{"compound": "CdBr2", "space_group": "P63mc", "system": "sheet, 2 layers", "method": "r2SCAN+D3(BJ)", "ionization potential [eV]": 7.58}
{"compound": "TlCdSbBr6", "space_group": "P312", "system": "(11-20) surface, 7.1 Å film", "method": "PBEsol", "ionization potential [eV]": 6.70}
{"compound": "4H-silver(I) iodide", "system": "2D slab, 1 layer", "method": "rVV10", "ionization potential [eV]": 5.82}
{"compound": "lithium chloride", "system": "thin film exposing the (110) face, about 12 Å thick, with Na for the outermost Li", "method": "PBEsol", "ionization potential [eV]": 5.12}
{"compound": "chromium trichloride", "system": "2D slab", "method": "PBEsol+SOC", "ionization potential [eV]": 6.48}
{"compound": "NbLaNaKO5", "space_group": "P4/nmm, #129", "system": "(100)-oriented surface, 8.6 Å film", "method": "PBEsol", "ionization potential [eV]": 4.29}
{"compound": "Ga3In2AsSb4", "space_group": "Imm2, #44", "system": "(010)-oriented surface, 8.8 Å film", "method": "LDA", "ionization potential [eV]": 4.60}
{"compound": "W2SnS4Se2", "system": "neutral W vacancy (next to 3 S and 3 Se) in a sheet, 27-atom cell", "method": "PBEsol", "remark": "doubtful", "ionization potential [eV]": 5.42}